First-principles data

Crystal	Symmetry	System	Method	Longest distance from O to its first shell of neighbours [Å]	Mean transverse strain [%]
Li2PdO2	Immm, orthorhombic	-2.25% uniaxial strain along [010]	DFT (PBEsol)	2.047	0.457